First-principles data

| Crystal | Space group | Case | Method | Remark | Result |
|---|---|---|---|---|---|
| monoclinic ordered Ge₀.₂₅Si₀.₇₅ | #10 | - | r²SCAN | - | K0 91 GPa |
| ScHf3Ti2 | P-62m | - | PBEsol | - | C33 185.8 GPa; C44 51.01 GPa; intraband plasma frequency ωp (isotropic average) 3.029 eV; in-plane Drude plasma frequency 3.320 eV; c-axis Drude plasma frequency 2.341 eV; bulk resistivity × MFP, directional mean 19.68 10⁻¹⁶ Ω m² |
| cubic NbMn | #221 | - | HSE06 | without LO-TO splitting | ω_max(Γ) 252 1/cm |
| monoclinic BaSrMgB₂S₆ | #8 | - | optB88-vdW | - | calculated band-gap energy 1.68 eV |
| monoclinic Sn₅CdS₆ | #12 | - | PBEsol | without LO-TO splitting | ω_max(Γ) 228 1/cm |
| LaNaS2 | R3m | on the lattice of LaInS2 | PBEsol | - | lowest optical phonon frequency at Γ (imaginary shown as negative) 56.94 1/cm |
| ZrSe2Br2 | C2/m | - | HSE06+D3 | - | lowest optical phonon frequency at Γ (imaginary shown as negative) 49.54 1/cm |
| tetragonal PtNiSi | #129 | - | PBEsol | - | in-plane ρλ product 26.53 10⁻¹⁶ Ω m²; bulk resistivity × MFP, c direction 36.41 10⁻¹⁶ Ω m²; VRH Poisson's ratio 0.355; longitudinal wave speed cL in a polycrystal 5.189 km/s; aggregate shear-wave velocity VS 2.457 km/s; Debye temperature from elastic wave velocities 354.4 K |
| orthorhombic InAl₃P₂As₂ | #38 | +3.6% uniaxial strain along [100] | GFN1-xTB (tight binding) | - | strain-induced change in total energy 6.416 meV/atom; σ_uniaxial (tensile > 0) 2.462 GPa |
| cubic ordered Sr₀.₂₅Ca₀.₇₅O | #221 | +3% biaxial strain in the (001) plane | rigid-ion Morse (force field) | - | strain-induced change in total energy 18.25 meV/atom; mean biaxial stress (tension positive) 6.148 GPa |
| rhombohedral ordered Sn₀.₄Ge₀.₆ | #160 | - | rev-vdW-DF2 | - | calculated band-gap energy 0.00 eV |
| Cr₂AlB₂ MAB phase | - | - | PBEsol | - | V/N 9.2 Å^3/atom |
| In8Bi7P | F-43m | - | LDA | doubtful: it includes the strain energy of another functional's geometry | E_mix (ref. InP and InBi, both F4̄3m) 31.41 meV/atom |
| cubic RuZnGaAl | #216 | - | PBEsol | - | lowest optical phonon frequency at Γ (imaginary shown as negative) 104.5 1/cm |
| orthorhombic NbW₃ | #71 | at 8 GPa | HSE06 | - | V/N 15.8 Å^3/atom |
| IrTeCl | P3m1 | - | HSE06+D3(BJ) | - | me* 0.69 mₑ |